{"formula": "LiBaP", "sg": "P-6m2", "xc": "PBEsol", "lowest optical phonon frequency at Γ (imaginary shown as negative) [cm^-1]": 107.4, "lattice thermal conductivity at room temperature, averaged over x, y and z [W m⁻¹ K⁻¹]": 4.432, "300 K lattice thermal conductivity (LTC) transverse to the c axis [W m⁻¹ K⁻¹]": 4.511, "c-axis component of the lattice thermal conductivity tensor at room temperature [W m⁻¹ K⁻¹]": 4.272, "average lattice thermal conductivity of the isotopically pure crystal at room temperature [W m⁻¹ K⁻¹]": 4.456}